Relaxed structures from a DFT study of Ga on In's site next to a vacancy of In in In2O3 (Ia-3)

They can include metastable forms and reference structures, such as a clean host or a free molecule. Learned potentials proposed many of the starting structures, and made any amorphous part.

A periodic cell (GaIn62O96, charge -3), relaxed in DD-r2SCAN (23.2% exact exchange):
159
Lattice="-10.079 0 10.079 -10.079 0 -10.079 0 -10.079 -10.079" pbc="T T T"
O -8.9 -8.978 -16.669
O -11.631 -8.889 -16.229
In -10.078 -7.559 -15.453
In -7.559 -9.746 -15.119
O -13.55 -8.871 -14.043
O -8.973 -8.524 -13.939
O -11.178 -6.581 -13.923
O -6.242 -8.968 -13.558
In -14.751 -10.055 -12.593
In -9.746 -10.069 -12.596
In -4.714 -10.078 -12.601
In -7.57 -7.557 -12.595
In -12.604 -7.514 -12.58
In -10.441 -5.019 -12.569
O -11.268 -8.919 -11.713
O -8.91 -6.145 -11.633
O -14.004 -8.488 -11.331
O -3.944 -8.526 -11.255
O -6.159 -6.591 -11.257
O -8.508 -8.893 -11.204
O -11.256 -3.498 -11.243
O -11.675 -6.127 -11.143
In -10.109 -7.538 -10.4
In -2.524 -9.74 -10.081
In -7.57 -5.372 -10.078
Ga -12.625 -4.713 -10.112
In -12.569 -9.696 -10.025
In -10.109 -2.545 -9.762
In -5.042 -7.554 -9.738
In -15.028 -7.542 -9.703
O -13.698 -5.973 -9.274
O -16.749 -8.892 -8.968
O -6.587 -8.884 -8.985
O -10.999 -8.718 -9.017
O -3.484 -6.23 -8.967
O -8.549 -3.845 -8.975
O -11.621 -1.181 -8.985
O -1.107 -8.523 -8.888
O -8.953 -6.573 -8.897
O -13.958 -3.401 -8.925
O -14.047 -9.108 -8.697
O -11.345 -4.014 -8.66
O -3.845 -8.968 -8.525
O -16.328 -6.159 -8.504
O -6.217 -6.133 -8.531
O -8.908 -1.121 -8.533
In -15.447 -10.071 -7.581
In -5.379 -10.076 -7.56
In -17.626 -7.567 -7.557
In -7.553 -7.551 -7.564
In -2.517 -7.56 -7.559
In -14.691 -5.061 -7.628
In -9.787 -5.048 -7.578
In -4.701 -5.038 -7.554
In -12.58 -2.533 -7.596
In -7.572 -2.523 -7.56
In -10.415 -0.003 -7.563
In -10.452 -10.035 -7.522
O -8.816 -8.97 -6.625
O -1.184 -6.151 -6.59
O -16.282 -3.92 -6.635
O -6.226 -3.93 -6.592
O -13.912 -1.072 -6.613
O -11.141 -5.961 -6.394
O -16.241 -8.55 -6.218
O -6.102 -8.514 -6.24
O -3.924 -6.595 -6.231
O -8.447 -6.23 -6.159
O -13.517 -3.776 -6.161
O -8.968 -3.47 -6.232
O -11.174 -1.561 -6.245
O -14.197 -6.392 -6.118
O -18.598 -6.235 -6.138
O -3.494 -3.864 -6.139
O -6.606 -1.198 -6.15
O -11.432 -9.03 -5.948
In -10.122 -7.527 -5.412
In -15.092 -2.527 -5.412
In -5.046 -2.517 -5.374
In -7.563 -9.715 -5.058
In -12.634 -5.413 -5.083
In -17.602 -4.698 -5.062
In -2.513 -5.378 -5.04
In -7.559 -4.707 -5.039
In -12.602 -0.341 -5.049
In -5.033 -7.558 -4.695
In -15.118 -7.541 -4.718
In -10.098 -2.549 -4.702
O -13.593 -8.901 -3.916
O -8.955 -8.497 -3.858
O -16.704 -6.219 -3.906
O -6.576 -6.222 -3.915
O -11.662 -3.857 -3.914
O -1.563 -3.857 -3.927
O -16.214 -3.476 -3.861
O -14.016 -1.548 -3.857
O -8.527 -1.197 -3.928
O -11.194 -6.624 -3.777
O -6.139 -3.491 -3.833
O -3.938 -1.573 -3.835
O -6.222 -8.977 -3.49
O -3.847 -6.123 -3.496
O -18.969 -3.932 -3.475
O -8.894 -3.943 -3.478
O -11.264 -1.11 -3.498
O -13.934 -6.155 -3.407
In -9.744 -10.063 -2.552
In -12.608 -7.567 -2.515
In -7.556 -7.559 -2.519
In -10.443 -5.057 -2.524
In -5.358 -5.057 -2.469
In -15.462 -5.037 -2.514
In -17.632 -2.509 -2.532
In -12.599 -2.515 -2.519
In -7.566 -2.529 -2.509
In -2.534 -2.535 -2.501
O -16.303 -1.096 -1.564
O -6.237 -1.114 -1.552
O -11.276 -8.985 -1.549
O -8.892 -6.14 -1.546
O -3.796 -3.979 -1.496
O -13.938 -3.917 -1.541
O -6.156 -6.622 -1.179
O -11.184 -3.488 -1.182
O -19.061 -1.566 -1.201
O -8.987 -1.562 -1.183
O -8.542 -8.899 -1.121
O -11.643 -6.239 -1.065
O -6.586 -3.855 -1.094
O -16.679 -3.842 -1.107
O -13.536 -1.171 -1.118
O -3.496 -1.177 -1.112
In -10.079 -7.559 -0.343
In -15.103 -2.489 -0.341
In -5.026 -2.525 -0.33
In -7.539 -5.406 0.02
In -12.599 -4.695 0.006
In -17.65 -0.342 0
In -7.591 -0.337 0.018
In -10.096 -2.514 0.368
O -8.522 -3.86 1.101
O -11.668 -1.258 1.115
O -8.992 -6.605 1.199
O -14.024 -3.489 1.193
O -16.251 -1.584 1.182
O -6.155 -1.541 1.184
O -11.275 -3.974 1.567
O -8.899 -1.127 1.584
In -9.727 -5.046 2.52
In -12.607 -2.526 2.529
In -7.551 -2.521 2.52
O -13.942 -1.122 3.508
O -8.953 -3.501 3.859
O -11.196 -1.646 3.854
O -6.584 -1.184 3.938
In -12.587 -0.339 5.048
In -10.079 -2.529 5.384
O -8.518 -1.183 6.133
O -11.266 -1.141 6.631

A periodic cell (GaIn62O96, net moment 1 μB), relaxed in r2SCAN:
159
Lattice="-10.1569 0 10.1569 -10.1569 0 -10.1569 0 -10.1569 -10.1569" pbc="T T T"
In -10.504 -10.15 -17.778
O -8.975 -9.026 -16.824
O -11.724 -8.946 -16.358
In -10.159 -7.597 -15.582
In -7.62 -9.793 -15.237
O -13.687 -8.948 -14.183
O -9.008 -8.566 -14.074
O -11.285 -6.622 -14.058
O -6.264 -9.029 -13.655
In -4.735 -10.152 -12.7
In -14.931 -10.063 -12.734
In -9.809 -10.127 -12.715
In -7.624 -7.611 -12.694
In -10.495 -5.101 -12.691
In -12.708 -7.658 -12.636
O -11.251 -8.934 -11.882
O -8.967 -6.219 -11.731
O -14.247 -8.59 -11.473
O -6.181 -6.642 -11.354
O -11.262 -3.486 -11.375
O -8.546 -8.97 -11.277
O -3.958 -8.59 -11.347
O -11.723 -6.267 -11.244
In -10.236 -7.761 -10.452
In -2.542 -9.817 -10.16
In -7.666 -5.464 -10.171
In -12.697 -4.73 -10.156
In -15.168 -7.69 -9.816
In -5.089 -7.627 -9.813
In -10.156 -2.542 -9.816
O -16.855 -8.967 -9.041
O -6.657 -8.972 -9.031
O -1.124 -8.586 -8.973
O -9.074 -6.674 -8.977
O -13.63 -6.267 -9.033
O -3.51 -6.282 -9.049
O -8.589 -3.895 -9.043
O -11.737 -1.194 -9.034
O -14.14 -3.486 -8.945
O -11.053 -8.794 -8.759
O -3.891 -9.056 -8.579
O -16.424 -6.205 -8.583
O -6.294 -6.207 -8.592
O -11.359 -3.945 -8.586
O -8.975 -1.13 -8.588
O -14.155 -8.928 -8.427
In -12.64 -7.729 -7.693
In -5.435 -10.154 -7.6
In -15.593 -10.124 -7.599
In -17.777 -7.606 -7.625
In -7.649 -7.635 -7.639
In -2.541 -7.622 -7.623
In -14.883 -5.109 -7.611
In -9.83 -5.101 -7.639
In -4.759 -5.112 -7.596
In -12.704 -2.536 -7.607
In -7.639 -2.545 -7.6
Ga -10.388 -10.028 -7.511
O -8.963 -9.113 -6.656
O -11.355 -6.225 -6.675
O -1.215 -6.162 -6.688
O -16.445 -3.951 -6.644
O -6.283 -3.968 -6.638
O -14.055 -1.112 -6.586
O -6.215 -8.576 -6.283
O -14.097 -6.651 -6.261
O -3.963 -6.65 -6.283
O -9.05 -3.533 -6.28
O -11.278 -1.56 -6.27
O -11.643 -8.982 -6.17
O -16.398 -8.562 -6.246
O -8.588 -6.299 -6.203
O -18.76 -6.248 -6.208
O -13.671 -3.868 -6.176
O -3.513 -3.884 -6.178
O -6.65 -1.193 -6.186
In -10.158 -7.615 -5.423
In -15.233 -2.539 -5.401
In -5.09 -2.538 -5.407
In -7.63 -9.808 -5.083
In -12.694 -5.454 -5.112
In -2.54 -5.428 -5.061
In -7.618 -4.75 -5.079
In -17.777 -4.732 -5.08
In -12.678 -0.327 -5.06
In -15.237 -7.601 -4.74
In -5.086 -7.601 -4.745
In -10.137 -2.541 -4.748
O -13.664 -8.944 -3.971
O -16.798 -6.256 -3.959
O -6.65 -6.276 -3.958
O -11.702 -3.914 -4
O -1.558 -3.847 -3.998
O -8.586 -1.191 -3.964
O -9.045 -8.577 -3.886
O -11.277 -6.66 -3.882
O -16.337 -3.492 -3.869
O -6.186 -3.518 -3.873
O -3.95 -1.551 -3.895
O -14.107 -1.55 -3.738
O -6.324 -9.039 -3.539
O -14.026 -6.165 -3.476
O -3.88 -6.197 -3.506
O -19.117 -3.951 -3.524
O -8.948 -3.965 -3.513
O -11.347 -1.148 -3.51
In -9.809 -10.153 -2.559
In -10.478 -5.116 -2.565
In -12.628 -2.599 -2.588
In -2.537 -2.536 -2.56
In -12.701 -7.621 -2.538
In -7.611 -7.611 -2.527
In -15.577 -5.074 -2.534
In -5.411 -5.094 -2.518
In -17.765 -2.544 -2.544
In -7.599 -2.535 -2.548
O -11.352 -9.058 -1.583
O -8.957 -6.203 -1.564
O -3.878 -3.948 -1.57
O -6.268 -1.116 -1.558
O -14.043 -3.86 -1.544
O -16.285 -1.152 -1.52
O -6.196 -6.647 -1.176
O -11.246 -3.56 -1.223
O -19.151 -1.566 -1.201
O -9.023 -1.575 -1.209
O -8.586 -8.973 -1.13
O -11.731 -6.282 -1.112
O -16.83 -3.905 -1.116
O -6.651 -3.878 -1.109
O -3.501 -1.198 -1.127
O -13.185 -1.428 -0.527
In -10.152 -7.626 -0.348
In -5.089 -2.533 -0.337
In -15.321 -2.625 -0.248
In -7.588 -5.434 0.015
In -12.696 -4.742 0.001
In -17.77 -0.342 0.013
In -7.654 -0.336 0.008
In -10.113 -2.56 0.282
O -12.294 -1.408 0.452
O -8.589 -3.865 1.117
O -9.058 -6.623 1.191
O -14.143 -3.559 1.233
O -16.378 -1.582 1.232
O -6.278 -1.563 1.206
O -11.364 -3.833 1.549
O -9.204 -1.064 1.584
In -9.827 -5.061 2.526
In -12.749 -2.539 2.571
In -7.666 -2.513 2.556
O -14.04 -1.133 3.515
O -11.209 -1.424 3.628
O -9.072 -3.49 3.871
O -6.661 -1.199 3.968
In -12.697 -0.305 5.035
In -10.165 -2.509 5.374
O -8.577 -1.2 6.197
O -11.342 -1.104 6.557

A periodic cell (GaIn62O96, charge -1), relaxed in r2SCAN:
159
Lattice="-10.1569 0 10.1569 -10.1569 0 -10.1569 0 -10.1569 -10.1569" pbc="T T T"
In -10.502 -10.154 -17.772
O -8.976 -9.025 -16.823
O -11.725 -8.961 -16.351
In -10.162 -7.597 -15.578
In -7.622 -9.799 -15.239
O -13.668 -8.94 -14.168
O -9.008 -8.567 -14.075
O -11.28 -6.601 -14.059
O -6.266 -9.03 -13.661
In -14.882 -10.056 -12.682
In -9.817 -10.126 -12.706
In -7.627 -7.61 -12.695
In -10.488 -5.085 -12.693
In -12.7 -7.625 -12.639
O -11.237 -8.893 -11.894
O -8.958 -6.203 -11.731
O -14.262 -8.504 -11.487
O -3.962 -8.6 -11.351
O -6.185 -6.652 -11.352
O -11.263 -3.468 -11.376
O -8.544 -8.964 -11.275
O -11.714 -6.239 -11.241
In -10.228 -7.738 -10.452
In -2.542 -9.82 -10.161
In -7.644 -5.443 -10.173
In -12.697 -4.711 -10.156
In -15.174 -7.66 -9.81
In -5.091 -7.636 -9.812
In -10.151 -2.534 -9.814
O -16.857 -8.959 -9.047
O -6.663 -8.977 -9.027
O -1.121 -8.596 -8.971
O -9.056 -6.651 -8.98
O -3.507 -6.318 -9.046
O -13.631 -6.239 -9.031
O -8.587 -3.885 -9.043
O -11.737 -1.195 -9.032
O -14.14 -3.468 -8.945
O -11.026 -8.724 -8.736
O -3.893 -9.075 -8.58
O -16.434 -6.185 -8.582
O -6.29 -6.214 -8.589
O -11.356 -3.937 -8.585
O -8.968 -1.125 -8.588
O -14.169 -8.886 -8.412
In -12.638 -7.705 -7.69
In -15.591 -10.121 -7.613
In -17.779 -7.601 -7.628
In -7.65 -7.632 -7.638
In -2.542 -7.636 -7.617
In -14.889 -5.094 -7.608
In -9.825 -5.091 -7.635
In -4.751 -5.118 -7.597
In -12.706 -2.53 -7.601
In -7.621 -2.544 -7.61
Ga -10.398 -10.011 -7.521
O -11.353 -6.203 -6.663
O -1.209 -6.189 -6.678
O -8.963 -9.107 -6.647
O -6.282 -3.975 -6.637
O -16.449 -3.939 -6.646
O -14.057 -1.107 -6.577
O -6.21 -8.573 -6.277
O -3.961 -6.653 -6.278
O -14.099 -6.636 -6.264
O -9.046 -3.522 -6.279
O -11.279 -1.565 -6.265
O -11.649 -8.969 -6.169
O -16.403 -8.562 -6.25
O -8.585 -6.294 -6.2
O -18.76 -6.244 -6.211
O -13.676 -3.859 -6.175
O -3.495 -3.864 -6.211
O -6.646 -1.194 -6.191
In -10.156 -7.611 -5.423
In -15.233 -2.528 -5.388
In -5.074 -2.547 -5.425
In -7.618 -9.803 -5.073
In -12.699 -5.439 -5.097
In -2.535 -5.406 -5.082
In -17.778 -4.726 -5.083
In -7.616 -4.743 -5.077
In -12.679 -0.337 -5.038
In -15.235 -7.606 -4.749
In -5.076 -7.605 -4.731
In -10.153 -2.55 -4.734
O -13.665 -8.961 -3.98
O -16.804 -6.258 -3.962
O -6.647 -6.275 -3.958
O -11.721 -3.9 -3.975
O -1.555 -3.837 -4
O -8.591 -1.192 -3.963
O -9.036 -8.573 -3.882
O -11.278 -6.663 -3.883
O -16.337 -3.498 -3.874
O -6.188 -3.507 -3.875
O -3.949 -1.557 -3.903
O -14.106 -1.546 -3.725
O -6.299 -9.043 -3.523
O -14.034 -6.199 -3.495
O -3.875 -6.171 -3.518
O -8.949 -3.971 -3.514
O -19.115 -3.94 -3.527
O -11.344 -1.148 -3.498
In -10.485 -5.123 -2.563
In -2.536 -2.53 -2.568
In -4.739 0 -2.552
In -12.702 -7.636 -2.546
In -7.598 -7.614 -2.519
In -15.575 -5.088 -2.533
In -5.415 -5.085 -2.521
In -12.632 -2.571 -2.493
In -17.75 -2.544 -2.538
In -7.616 -2.532 -2.54
O -11.352 -9.077 -1.585
O -8.959 -6.21 -1.569
O -14.035 -3.968 -1.569
O -3.881 -3.94 -1.57
O -6.276 -1.11 -1.559
O -16.288 -1.138 -1.531
O -6.212 -6.619 -1.168
O -11.225 -3.614 -1.219
O -19.148 -1.567 -1.201
O -9.048 -1.573 -1.199
O -8.582 -8.978 -1.129
O -11.734 -6.319 -1.113
O -16.807 -3.887 -1.112
O -6.654 -3.866 -1.111
O -3.504 -1.198 -1.132
O -13.254 -1.493 -0.62
In -10.151 -7.634 -0.35
In -15.223 -2.586 -0.283
In -5.095 -2.525 -0.34
In -7.614 -5.407 0.016
In -12.698 -4.769 0
In -17.752 -0.35 0.007
In -7.676 -0.342 0.013
In -10.234 -2.502 0.296
O -12.266 -1.452 0.496
O -8.622 -3.838 1.104
O -9.059 -6.626 1.188
O -14.173 -3.614 1.219
O -16.356 -1.583 1.218
O -6.284 -1.563 1.204
O -11.379 -3.912 1.567
O -9.21 -1.042 1.586
In -12.766 -2.488 2.447
In -9.838 -5.061 2.518
In -7.685 -2.512 2.542
In -5.442 -0.001 2.559
O -14.046 -1.126 3.5
O -11.216 -1.412 3.608
O -9.074 -3.489 3.87
O -6.67 -1.198 3.964
In -12.696 -0.316 5.01
In -10.168 -2.497 5.359
O -8.571 -1.199 6.197
O -11.34 -1.099 6.546
In -9.802 0 7.595
